With WC, we obtain for Mg$_4$SnSe$_5$ (R$\bar{3}$m, no. 166) a computed E$_{gap}$ of 1.0 eV.

Calculations on CaPb$_2$S$_3$ (I4/mmm, no. 139) with PBEsol yield a c$_{13}$ of 18.43 GPa, a c$_{33}$ of 142.2 GPa, a c$_{44}$ of 19.58 GPa, a Voigt-Reuss-Hill Poisson ratio ν$_{VRH}$ of 0.268, a speed of sound (longitudinal, polycrystalline) of 4.115 km s⁻¹ and a v$_t$ (polycrystal) of 2.317 km s⁻¹.

With rVV10, we obtain for RhMnNi$_2$Se$_8$ (C2/m, no. 12) (at 4 GPa) (remark: not the ground state) a net magnetic moment μ of 0.2 μB per atom.

Calculations on ordered Mg$_{0.4}$Cd$_{0.6}$S (I$\bar{4}$m2, no. 119) with r2SCAN+D4 yield a V/N of 24 Å³/atom.